First-principles data

Within PET-OMat-S+D3(BJ) (machine-learned potential), monoclinic Mg₂Cd₅STe₆ (Cm, #8) is found to have a softest optical mode frequency at q = 0 (negative if unstable) of 27.37 cm-1.